Computed values

According to r²SCAN+rVV10, the reaction H(surface) + 1/2 I2(g) → I(surface) + 1/2 H2(g) on H-covered 4H-SiC(0001) face (H:Si = 1:1 in the top layer) after 3.1 H per nm² are replaced by I (0.98 nm^2 surface supercell) (remark: this method missed its lab check on metals; on the hexagonally stacked one of this polytype's two terraces) has a mean reaction energy (from zero up to this coverage) of -0.90 eV.